Calculated properties

When Ti₃SnO (space group Pm3̄m, cubic) is calculated with r²SCAN, the net magnetization is 0.67 μB per atom.

When YCo₂Ge₂ (space group I4/mmm, tetragonal) is calculated with r²SCAN, the modulus of rigidity is 74 GPa and the modulus of elasticity is 184 GPa.

We ran r²SCAN on sigma-phase Nb₂Al and found that its modulus of rigidity is 90 GPa and its modulus of elasticity is 229 GPa.

We ran DD-r2SCANH with spin-orbit coupling on BaTiSi3O9 (space group P-6c2) and found that its DD-r²SCANH direct–fundamental gap difference Eg,dir − Eg is 0.01 eV.

When Mn₄Fe₂Ga₃(109) (space group I4/mmm, tetragonal) is calculated with r²SCAN, the specific surface energy is 1.33 J/m².

When Ga₂AlAsTe₂Se (space group Cm, monoclinic) is calculated with r2SCAN+rVV10, the average volume per atom is 26.8 Å^3/atom.

We ran HSE on LaMn₃Rh₄O₁₂ (space group R3̄, rhombohedral) and found that its net magnetization is 0.00 μB per atom.

We ran GGA-PBEsol on Ta₄Nb₂C₅ (space group C2/m, monoclinic) and found that its average volume per atom is 11.8 Å^3/atom.